Calculated properties

| compound | system | theory | remark | result |
|---|---|---|---|---|
| O interstitial in an amorphous In-Ga mixed oxide (In:Ga = 2:1 by moles of metal) | at a site where it rests at charge 0 as a peroxide ion, with O bonded to In at 2.12 Å, In at 2.19 Å, and O bonded to In at 2.22 Å, In at 2.25 Å, In at 2.35 Å, Fermi level at the conduction band minimum, against ½O2 | HISS | a learned potential made the glass; not checked against measurements, and a related check on crystals missed; one site in one model | formation energy in charge state 0 0.72 eV; formation energy in charge state -2 -1.63 eV |
| SiH3SiH2* on Si-terminated Mo5Si3(110) | - | RPBE//rev-vdW-DF2 | the same calculation in rev-vdW-DF2 missed its lab check | formation energy relative to SiH4(g) and H2(g) -0.67 eV |